Calculated properties

crystal & system & functional & remark & shortest bond from adsorbate Mo to surface Ta [Å] & shortest bond from adsorbate Cl to surface Ta [Å] \\
\hline
MoCl₅ at bare θ-TaN(0001) with Ta termination & coverage 1.12 per nm², reacted: split into MoCl2 (on Ta) and 3 × Cl (on Ta), 3 Mo-Cl bonds opened & r2SCAN+rVV10 & the surface is metastable, as it has a lower form & 2.54 & 2.45 \\